Simulation summary

Calculations on Si at the Rh(111)/α-quartz SiO$_{2}$(0001) coincidence interface with O-terminated SiO$_{2}$ (most stable site, solute coverage 1 atom per 0.81 nm², 13:4 coincidence cell, 13.9° rotation, SiO$_{2}$ strained -1.5% and -1.5%) with r2SCAN (remark: an idealized interface, with no sites tried inside the SiO2; a lower, rearranged form isn't counted) yield a shortest Si-O distance from the solute of 1.62 Å, a net atomic charge of the Si solute (Bader) of 2.52 e and a Voronoi cell volume of the Si solute of 10.6 Å^3. With r2SCAN, we obtain for Si substitution for Al at the coincidence-lattice interface between RhAl(110) and O-terminated α-quartz SiO$_{2}$(0001) (most stable site, solute coverage 1 atom per 1.25 nm², 10:6 coincidence cell, 0° rotation, SiO$_{2}$ strained 0.9% and -1.1%) (remark: an idealized interface, with no sites tried inside the SiO2; the partner has distorted) a shortest Si-O distance from the solute of 1.69 Å, a net atomic charge of the Si solute (Bader) of 1.29 e and a Voronoi cell volume of the Si solute of 12.4 Å^3.